Calculations on the reaction [C2H3O2]* + Hf(MeCp)2Me2 → Me* + [C2H3O2]Hf(MeCp)2Me (Hf(MeCp)2Me2 = dimethylbis(methylcyclopentadienyl)hafnium) at a full inhibitor layer of acetic acid (bound by AcOH + OH* → C2H3O2* + H2O; 3.4 per nm²) on amorphous SiO2 with 4.1 OH per 100 Å² of surface (1.45 nm² periodic slab model) with r2SCAN+rVV10 (remark: not checked against measurements; an unconfirmed saddle; one patch of a glass that a learned potential made; the slab has a lower form) yield a transition-state energy referenced to the reactants at infinite separation of 0.61 eV and an E_a from the adsorbed state of 1.49 eV.